Calculated properties

otherwise H-terminated Si(001)-(2×1) with rebonded SB steps, reaction GeCl2(g) → GeCl2* (addition to dangling bonds; the Ge atom bridges the two sites) at the two atoms of the upper terrace's last dimer (bare Si and bare Si), cell cross-section 4.73 nm² parallel to the surface
functional: transition-state theory on HSE06-D3(BJ)//r2SCAN+rVV10
remark: r2SCAN+rVV10 missed its lab check on barriers; a lower path may exist
log10[k(400 °C)/s⁻¹], starting from the adsorbed state: 9.9
log10[k(600 °C)/s⁻¹], starting from the adsorbed state: 10.5
log10[k(800 °C)/s⁻¹], starting from the adsorbed state: 10.9
log10[k(1000 °C)/s⁻¹], starting from the adsorbed state: 11.1